First-principles data

When neutral H at an interstitial site in trigonal Cl6IrKNi (space group P312) (27-atom supercell, elemental reference states) is calculated with PBEsol, the formation energy is 0.46 eV.
We ran HSE06 on a substitutional Se impurity at the S site in trigonal CrO8RbS2 (space group P-3) (site fraction 1/6) and found that its lattice constant a is 4.858 Å, its lattice constant c is 8.606 Å, its mean distance from the doped site to its 4 nearest neighbours is 1.633 Å and its change in volume per atom is 1.755 %.